crystal, system, functional, remark, result
SrHfO3 in its ilmenite form, "fully relaxed, space group R-3", r2SCAN+rVV10, not checked against measurements; the ilmenite-type cell's phonons weren't tested, mean bond distance around Sr 2.507 Å; effective number of neighbours coordinating strontium 5.8; mean bond distance around Hf 2.092 Å; effective number of neighbours coordinating hafnium 5.9
Sr3Ti2O7 member of the Ruddlesden-Popper homologous series, "(001) film at +3% biaxial strain, space group Cmc21", r2SCAN+rVV10, not checked against measurements, mean bond distance around Sr 2.696 Å; shortest bond distance involving strontium 2.449 Å; effective number of neighbours coordinating strontium 9.2; Δr_max(Sr) from the ideal site 0.14 Å; mean bond distance around Ti 1.953 Å; shortest bond distance involving titanium 1.890 Å